Task: estimate the ωB97M-V//ωB97X-D3(BJ) result for the gas-phase dissociation LaMe2(OH)⁻ → LaMe2⁻ + OH (remark: not checked against measurements).
Answer: dissociation energy at 0 K 5.08 eV

Task: estimate the ωB97M-V//ωB97X-D3(BJ) result for the gas-phase dissociation AlHEt⁺ → AlEt⁺ + H (remark: not checked against measurements).
Answer: dissociation energy at 0 K 2.93 eV